PBEsol, with HSE06's band energies predicts that the aluminum telluride AlTe (P63/mmc) has an acoustic scattering fraction of the p-type resistivity ρac/ρ (nearest 5%) of 10 %, a momentum relaxation time τm for holes of 41 fs, a hole mobility μh along the tetragonal, trigonal or hexagonal c axis of 380 cm²/(V s), a hole mobility μh along the most favorable axis, calculated with full matrix elements of 380 cm²/(V s), an abs(S) at nh = 10¹⁸ cm⁻³ (same model) of 370 uV/K and a hole density-of-states effective mass (HSE06 bands) of 0.54 m_0.